reaction 2 WOF4(g) + 3/2 SiH4(g) → W(s) + WO2F2(g) + 3/2 SiF4(g) + 3 H2(g) by optB88-vdW//rev-vdW-DF2 (remark: this method missed its lab check, putting depositions too far uphill) => ZPE-uncorrected reaction energy (electronic energies only) -4.17 eV, free energy change of the reaction at 200 °C, 1 bar of each gas -5.21 eV, free energy change of the reaction at 300 °C, 1 bar of each gas -5.41 eV, free energy change of the reaction at 400 °C, 1 bar of each gas -5.62 eV
reaction 3 Al(C2H5)3(g) + Ni(CH2CHCH2)2(g) → NiAl(s) + 2 Al(CH2CHCH2)(C2H5)2(g) + 5 C2H4(g) + 5/2 H2(g) by optB88-vdW//rev-vdW-DF2 (remark: this method missed its lab check, putting depositions too far uphill) => ZPE-uncorrected reaction energy (electronic energies only) 2.27 eV, free energy change of the reaction at 200 °C, 1 bar of each gas -1.69 eV, free energy change of the reaction at 300 °C, 1 bar of each gas -2.38 eV, free energy change of the reaction at 400 °C, 1 bar of each gas -3.07 eV
the reaction Mo(PhEt)2(g) + 8 HCOOH(g) → Mo(s) + PhEt(g) + 16 CO(g) + 13 H2(g), PhEt: ethylbenzene by r²SCAN+rVV10//rev-vdW-DF2 (remark: this method missed its lab check, putting depositions too far uphill) => ZPE-uncorrected reaction energy (electronic energies only) 21.19 eV, free energy change of the reaction at 200 °C, 1 bar of each gas 3.64 eV, free energy change of the reaction at 300 °C, 1 bar of each gas 0.69 eV, free energy change of the reaction at 400 °C, 1 bar of each gas -2.28 eV
reaction Ni(EtCp)2(g) + 14 HCOOH(g) → Ni(s) + 28 CO(g) + 23 H2(g) by rev-vdW-DF2 (remark: this method missed its lab check, putting depositions too far uphill) => ZPE-uncorrected reaction energy (electronic energies only) 34.38 eV, free energy change of the reaction at 200 °C, 1 bar of each gas 4.67 eV, free energy change of the reaction at 300 °C, 1 bar of each gas -0.27 eV, free energy change of the reaction at 400 °C, 1 bar of each gas -5.24 eV
reaction Ir(cod)Cp(g) + 33/2 O2(g) → Ir(s) + 13 CO2(g) + 3/2 H2(g) + 7 H2O(g), cod: 1,5-cyclooctadiene by optB88-vdW//rev-vdW-DF2 (remark: this method missed its lab check, putting depositions too far uphill) => ZPE-uncorrected reaction energy (electronic energies only) -68.70 eV, free energy change of the reaction at 200 °C, 1 bar of each gas -71.05 eV, free energy change of the reaction at 300 °C, 1 bar of each gas -71.57 eV, free energy change of the reaction at 400 °C, 1 bar of each gas -72.10 eV
the reaction Cu(hfac)2(g) + Si2H6(g) → Cu(s) + 2 SiH3OC(CF3)(CHC(CF3)(O))(g), hfac: hexafluoroacetylacetonate by RPBE//rev-vdW-DF2 (remark: this method missed its lab check, putting depositions too far uphill) => ZPE-uncorrected reaction energy (electronic energies only) -1.14 eV, free energy change of the reaction at 200 °C, 1 bar of each gas -1.25 eV, free energy change of the reaction at 300 °C, 1 bar of each gas -1.29 eV, free energy change of the reaction at 400 °C, 1 bar of each gas -1.33 eV
reaction Co(CO)3(NO)(g) + 3/2 O2(g) → Co(s) + 3 CO2(g) + NO(g) by rev-vdW-DF2 (remark: this method missed its lab check, putting depositions too far uphill) => ZPE-uncorrected reaction energy (electronic energies only) -5.72 eV, free energy change of the reaction at 200 °C, 1 bar of each gas -6.38 eV, free energy change of the reaction at 300 °C, 1 bar of each gas -6.52 eV, free energy change of the reaction at 400 °C, 1 bar of each gas -6.66 eV
reaction 2 Ni(dmap)2(g) + SiH2I2(g) → Ni2Si(s) + 2 Hdmap(g) + 2 CH3N(CH3)CH2C(CH3)O(g) + H2(g) + I2(g), Hdmap: 1-dimethylamino-2-propanol, dmap: 1-dimethylamino-2-propoxide by r²SCAN+rVV10//rev-vdW-DF2 (remark: this method missed its lab check, putting depositions too far uphill) => ZPE-uncorrected reaction energy (electronic energies only) 0.45 eV, free energy change of the reaction at 200 °C, 1 bar of each gas -2.59 eV, free energy change of the reaction at 300 °C, 1 bar of each gas -3.18 eV, free energy change of the reaction at 400 °C, 1 bar of each gas -3.76 eV